DFT results

## InGaZnO4 with an amorphous structure, In atom (neighbours O at 2.14, 2.16, 2.31 and 2.43 Å; nearest metal Zn at 3.01 Å; 2.47 Å from the defect) with the most spin in its sphere at an O vacancy holding one H (charge 0; as H on metal; the missing O was bonded to 1 In, 1 Ga and 1 Zn; nearest metals Ga at 1.8 Å, Zn at 2.1 Å, In at 2.5 Å, Zn at 2.7 Å and Zn at 3.2 Å)
LAK on r2SCAN geometries results
remark: not checked against measurements; a learned potential made the glass; it may ionize in a larger cell; the isotropic part lacks core polarization; this form is never the stable one in HSE06
isotropic hyperfine interaction with the indium-115 nucleus: 5957 MHz
¹¹⁵In HFCC (smallest-magnitude principal component): 5893 MHz
¹¹⁵In hyperfine interaction along the principal axis of second-strongest coupling: 5895 MHz
principal ¹¹⁵In hyperfine coupling constant of greatest magnitude: 6083 MHz